Within DFT (PBE), alpha-CsCl [Pm-3m] (+1.5% biaxial strain in the (001) plane, other dimensions held) is found to have a mean nearest-neighbour distance of 3.679 Å, a shortest Cl nearest-neighbour distance of 3.679 Å and a first-shell Cl bond distance (max.) of 3.679 Å. Within DFT (PBE), Cu2InScO4 [P-31m] (+3% uniaxial strain along [0001], other dimensions held) is found to have a mean nearest-neighbour distance of 1.966 Å, a shortest O nearest-neighbour distance of 1.886 Å and a first-shell O bond distance (max.) of 1.892 Å. Within DFT (PBE), ordered PdGe0.5Si0.5 [Pmc2_1] (+1.5% shear, axes [001] and [010]) is found to have a mean nearest-neighbour distance of 2.480 Å, a shortest Ge nearest-neighbour distance of 2.506 Å and a first-shell Ge bond distance (max.) of 2.900 Å. Within DFT (PBE), LiAgMn2O4 [P2/m] (at the lattice parameters of LiAgNi2O4) is found to have a mean nearest-neighbour distance of 2.000 Å and an average Mn-site bond length (6 nearest neighbors) of 2.028 Å. Within DFT (PBEsol), MnFe2Si [Fm-3m] (+2.4% uniaxial strain along [111], other dimensions held) is found to have a mean nearest-neighbour distance of 2.396 Å, a shortest Mn nearest-neighbour distance of 2.399 Å and a first-shell Mn bond distance (max.) of 2.440 Å. SnSi11 [R3] (at the lattice parameters of GeSi11) was studied in DFT (LDA), where its mean nearest-neighbour distance equals 2.322 Å and its average Sn-site bond length (4 nearest neighbors) equals 2.503 Å. W4SSe7 [P3m1] (+2.4% biaxial strain in the (0001) plane, other dimensions held) was studied in rev-vdW-DF2, where its mean nearest-neighbour distance equals 2.542 Å, its shortest Se nearest-neighbour distance equals 2.558 Å and its first-shell Se bond distance (max.) equals 2.567 Å. RuNi3 [Pmmn] (+3.38% shear, axes [001] and [100]) was studied in DFT (PBEsol), where its mean nearest-neighbour distance equals 2.459 Å, its shortest Ru nearest-neighbour distance equals 2.471 Å and its first-shell Ru bond distance (max.) equals 2.532 Å. Within DFT (r2SCAN), Ta2NbC3 [P3m1] (on the lattice of Ta2NbN3) is found to have a mean nearest-neighbour distance of 2.043 Å and an average C-site bond length (4 nearest neighbors) of 2.058 Å. HfWO5 [I4mm] (at the lattice parameters of TiWO5) was studied in DFT (PBE), where its mean nearest-neighbour distance equals 1.829 Å and its average Hf-site bond length (5 nearest neighbors) equals 1.943 Å. Al2PAs [P-4m2] (+1.5% shear strain between [100] and [001]) was studied in DFT (PBE), where its mean nearest-neighbour distance equals 2.412 Å, its shortest As nearest-neighbour distance equals 2.455 Å and its first-shell As bond distance (max.) equals 2.470 Å. Within DFT (PBE), TiSiO4 [Cc] (on the lattice of GeSiO4) is found to have a mean nearest-neighbour distance of 1.691 Å and an average Ti-site bond length (4 nearest neighbors) of 1.817 Å. Within PBE+D3(BJ), ordered SnS1.25Se0.75 [P3m1] ((0001) plane strained biaxially by -4.5%, remaining dimensions unchanged) is found to have a mean nearest-neighbour distance of 2.584 Å, a shortest Sn nearest-neighbour distance of 2.547 Å and a first-shell Sn bond distance (max.) of 2.655 Å. HfNbCr2Mo4 [P4/mmm] (at the lattice parameters of HfNbW2Mo4) was studied in DFT (r2SCAN), where its mean nearest-neighbour distance equals 2.765 Å and its average Cr-site bond length (8 nearest neighbors) equals 2.775 Å. 10H-zinc(II) sulfide [P6_3mc] ((0001) plane strained biaxially by +1.5%, remaining dimensions unchanged) was studied in DFT (PBEsol), where its mean nearest-neighbour distance equals 2.336 Å, its shortest Zn nearest-neighbour distance equals 2.335 Å and its first-shell Zn bond distance (max.) equals 2.347 Å. Within PBE+D3(BJ), MoReTe4 [Cm] (+0.75% shear, axes [010] and [100]) is found to have a mean nearest-neighbour distance of 2.684 Å, a shortest Re nearest-neighbour distance of 2.650 Å and a first-shell Re bond distance (max.) of 3.392 Å.